Simulation summary

compound	symmetry	system	functional	remark	result
acetic acid adsorbed on GaN(10-10), with one OH on each top Ga and one H on each top N	-	coverage 1.01 per nm², intact	HSE06-D3//r²SCAN+rVV10	not checked against measurements	adsorption energy (negative if bound) -0.95 eV
SiO2 glass of ordinary density modelled by the bond-switching method	-	reaction Si-O + HBr → Si-Br + H-O of one molecule with one Si-O bond, at one 1.63 Å bond picked for a low product, with the attacked Si bonded to 4 O, and the leaving O to 2 Si at an angle of 133° to the bond	r²SCAN+rVV10	barely checked against measurements; the glass is a bond-switching model; probably about 0.2 eV too low, to judge by coupled cluster on molecules	transition-state energy relative to the gas-phase molecule and pristine glass 0.62 eV; E_act with respect to the molecule's most favorable state next to the bond 1.10 eV
Si(001)–Si3N4 interface	-	N atom (bonded to 3 Si at 1.76 to 1.82 Å; 3.6 Å from the defect's centre; 0.3 Å into the amorphous Si3N4 from the interface) at an N vacancy with added H (charge 0; 0.3 Å into the amorphous Si3N4 from the interface) in a stack	PBEsol ΔSCF on HSE06 geometries	atoms' shifts narrowly missed their lab check; one small model of the interface; atoms move off their sites	change in the same atom's N 1s binding energy on introducing the defect 0.00 eV; initial-state contribution to the N 1s core-level shift relative to the same atom without the defect 0.18 eV; core-hole screening contribution to the N 1s shift with respect to the same atom in the absence of the defect -0.18 eV
a Si dangling bond (backed by two Ge and one O) near the interface of HfO2/SiO2 on Si0.75Ge0.25(001) strained to Si	-	0.4 Å into the Si0.75Ge0.25 from interface 4, the lower (001) face of Si0.75Ge0.25 against SiO2, total charge 0, reaction: Si-H + H2S → Si-SH + H2	HISS	one path at one site in one model; more than one step, with one saddle converged; not checked against measurements	relative energy of the transition structure (zero: neutral passivated defect alone + gaseous H2S) 1.40 eV
zinc-blende GaP	F-43m	N on P's site next to Si on Ga's site, charge 0, spin 1/2, about Cs symmetry, nucleus: Ga with 4 P at 2.35 to 2.41 Å, 4.07 Å from the atom with the most spin, mean of 2 alike	HSE06	probably depends on the cell's size; the isotropic part lacks core polarization	isotropic hf interaction constant a of ⁶⁹Ga 188 MHz; dipolar hyperfine coupling T(⁶⁹Ga) (A∥ = A_iso + 2T) 4.70 MHz
the reaction CHC(C)CHCHC* → CHCCHCHC* + C* on Al-terminated Ni2Al3(10-11)	-	-	rev-vdW-DF2	this method missed its lab check	E_a from the adsorbed reactant 1.04 eV
In-Zn-O in the amorphous phase (In:Zn at. ratio 1:5)	-	Zn atom (bonded to 3 O; to 4 O without the defect; 3.51 Å from the defect) at an O vacancy holding one H (charge -1; as H on metal; the missing O was bonded to 1 In and 3 Zn; nearest metals Zn at 1.9 Å, Zn at 2.0 Å, Zn at 2.1 Å, In at 2.6 Å and Zn at 3.1 Å)	r²SCAN	not checked against measurements; a learned potential made the glass; metals trap two of the electrons, and in HSE06 such forms are almost never as stable as charge +1; without the cell's charged background, about 0.2 eV higher per unit of positive charge; with the core hole its sign may differ	initial-state Zn 1s binding energy relative to the average for zinc in the defect-free film 0.76 eV; Zn 1s binding energy shift in the initial-state approximation, relative to the same atom without the defect 0.45 eV
O-site F in amorphous Ga-Zn mixed oxide ([Ga]:[Zn] = 2:1)	-	mean over sites	HSE06	a learned potential made the glass; not checked against measurements; a lower hop is often missed; one hop doesn't show how mobile it is	minimum F jump barrier, charge state +1 1.57 eV
elementary step SiH3CH3* → CH3* + SiH3* over the Si termination of TaSi2(10-12) in the presence of preadsorbed tantalum (17.7 atoms/nm²)	-	1.53 nm² cell	optB88-vdW//rev-vdW-DF2	the same calculation in rev-vdW-DF2 missed its lab check on clean surfaces' barriers; the layer has a lower arrangement that the search missed; the barrier may be too high, as the path starts above the reactants' lowest state	transition-state energy relative to the gas-phase reactant -2.01 eV
monoclinic IGZO	P2/m, monoclinic	Os atom occupying a Ga lattice site, Ga and Zn ordered in rows, charge 0, spin 3/2, about Cs symmetry, nucleus: O with 2 Zn at 1.96 Å, 1 Ga at 2.00 Å and 1 Os at 2.22 Å, 2.22 Å from the atom with the most spin	HSE06	-	atomic p spin population ρ_p (PAW sphere) 0.116 electrons
layered hexagonal (held flat) BeO with Zn on 4.17% of the cation sites	-	stress-free, one quasi-random Be46Zn2O48 cell	r²SCAN+rVV10	-	mean net Bader charge of Be 1.76 e; mean net Bader charge of Zn 1.30 e; mean net Bader charge of O -1.74 e
bare Cu(110)	-	Cl atom (in Cl4Mo; bonded to Mo, and to 2 Cu of the surface; one of 2 alike) of the adsorbed product of the step MoCl5 → MoCl4* + Cl*, coverage 0.93 per nm²	PBEsol ΔSCF on r²SCAN+rVV10 geometries	not checked against measurements; the product may have lower forms	ΔBE(Cl 2p3/2) vs. Cl bonded to H in HCl(g) (adsorbate-free surface work function Φ added) -3.93 eV
3C-silicon carbide	F-43m, cubic	complex formed by a B atom occupying a Si lattice site and a B atom occupying a Si lattice site, 3C polytype, charge -1, spin 1/2, about Cs symmetry, nucleus: Si with 4 C at 1.88 to 1.90 Å, 4.92 Å from the atom with the most spin, mean of 2 alike	PBEsol on HSE06 geometries	the isotropic part lacks core polarization	A_iso(²⁹Si) -10.4 MHz; ²⁹Si anisotropic HFCC A_aniso (A∥ = A_iso + 2A_aniso) -2.35 MHz
N on O's site with added H near the interface of amorphous Al2O3 on amorphous In3GaZn2O8	-	0.1 Å into the amorphous In3GaZn2O8 from interface 1	HSE06	one site in one model; a metastable level; the passivant doesn't stay bonded at the defect; includes a wider rearrangement of the stack; this method missed its lab check	thermodynamic transition level ε(+3/+2) relative to the valence band maximum of amorphous In3GaZn2O8 1.16 eV
bare Mo(110)	-	Ti atom (in Br4Ti; bonded to 4 Br, and to 4 Mo of the surface) of reacted TiBr4 (split into Br2Ti (on Mo) and 2 × Br (on Mo)), coverage 0.89 per nm²	RPBE ΔSCF on r²SCAN+rVV10 geometries	not checked against measurements; other products may be lower; less sure for a transition metal in a compound	XPS chemical shift of Ti 2p3/2 vs. Ti bonded to 4 Br in TiBr4(g) (adsorbate-free surface work function added) -5.12 eV
surface reaction HCHO(ads) → HCO(ads) + H(ads) on Cp-covered Ir(111) (1.9 Cp nm⁻²)	-	1.61 nm² cell	harmonic transition-state theory on optB88-vdW//rev-vdW-DF2	the same calculation in rev-vdW-DF2 missed its lab check on clean surfaces' barriers; the layer has a lower arrangement that the search missed; the saddle is mainly another motion than the bond's breaking	lg(k_fwd/s⁻¹) at 200 °C 11.6; lg(k_fwd/s⁻¹) at 300 °C 11.9; lg(k_fwd/s⁻¹) at 400 °C 12.0; log10 of the reverse rate coefficient in s⁻¹ per surface site at 300 °C, for unit coverages of the reacting species 5.6
Sn_6 cluster on bare TiSi2(001) with the C54 (Strukturbericht) structure	-	unreacted with the surface	r²SCAN+rVV10	this method missed its lab check; the thin slab distorts; the surface is metastable, as it has a lower form	energy of the heaped or upright form relative to the flat-lying form 1.09 eV
O-deficient site (V_O) with added S close to the a-Al2O3/a-InGa3Zn2O8 interface	-	0.3 Å into the amorphous InGa3Zn2O8 from interface 1	HSE06	one site in one model; shallow levels aren't counted; the passivant doesn't stay bonded at the defect; includes a wider rearrangement of the stack; a more oxidized form may be more stable; a charge that is stable in HSE06 wasn't tried in r2SCAN; its depth differs with its charge	energetically favored charge state with the Fermi level at the top of the valence band of amorphous InGa3Zn2O8 6 e
hexagonal Ti2AlC	P6_3/mmc, hexagonal	vacancy-mediated Nb diffusion, on Al's site, paired with a vacancy of Al	PBEsol on r²SCAN geometries	not checked against measurements; an upper bound; activation energies built on it missed their lab check	migration barrier within the (001) plane 0.65 eV; highest transition-state energy among the impurity hops, referenced to the ground-state impurity–vacancy complex 0.60 eV
reaction Cu(acac)2* → Cu(CH3C(O)CHC(CH2)O)(acac)* + H* on Al-terminated θ-CuAl2(001)	-	acac: acetylacetonate	rev-vdW-DF2	this method puts whole depositions too far uphill; the surface itself rearranges; a bond is so stretched that an adsorbate may be little more than its pieces	reaction energy with each species adsorbed separately -0.53 eV
a Si dangling bond (backed by three Si) near the interface of HfSiO4 on Si(001)	-	0.5 Å into the Si from interface 2, the lower (001) face of Si against HfSiO4, total charge 0, reaction: Si-Cl + H2O → Si-OH + HCl	r²SCAN+rVV10	one path at one site in one model; more than one step, with one saddle converged; not checked against measurements	relative energy of the transition structure (zero: neutral passivated defect alone + gaseous H2O) 0.55 eV
bare β-Si3N4 (0001) surface	-	Ti atom (in C6H18N3Ti; bonded to 3 N, and to 3 N of the surface) of reacted Ti(NMe2)4 (split into C6H18N3Ti (on N and Si) and C2H6N (on Si)), coverage 0.67 per nm²	HSE06 ΔSCF on r²SCAN+rVV10 geometries	not checked against measurements; the surface is metastable, as it has a lower form; other products may be lower; less sure, as electrons probably drifted into a level that the hole pulls down; less sure for a transition metal in a compound	core-level Ti 2p3/2 binding-energy shift (relative to Ti bonded to 4 N in gaseous Ti(NMe2)4) 1.92 eV
bixbyite scandia	-	complex formed by a F atom occupying an O lattice site and a N atom occupying an O lattice site, in its lowest form at each charge	HSE06	the supercell may bias an open shell's anisotropy; not checked against measurements	formation energy change ΔE_form at the VBM for defect charge -1 and a -1.5% hydrostatic change in cell volume 116 meV; formation energy change ΔE_form at the VBM for defect charge -1 and a +1.5% hydrostatic change in cell volume -118 meV; ΔE_f at -2% biaxial strain in the (001) plane, lowest-energy defect orientation, q = -1, E_F = E_VBM 82 meV; ΔE_f at +2% biaxial strain in the (001) plane, lowest-energy defect orientation, q = -1, E_F = E_VBM -295 meV; ΔE_form (-1% strain, uniaxial stress ∥ [110], q = -1, E_F at VBM, most stable orientation) -7 meV; ΔE_form (+1% strain, uniaxial stress ∥ [110], q = -1, E_F at VBM, most stable orientation) -68 meV
Mn at the (20-21)[1-210] symmetric tilt grain boundary of hcp Ru	-	substituting for Ru 2.2 Å from the boundary plane, one solute atom per 0.72 nm²	r²SCAN	this method missed its lab check	segregation energy relative to a substitutional site in bulk Ru (negative = favorable segregation) -0.12 eV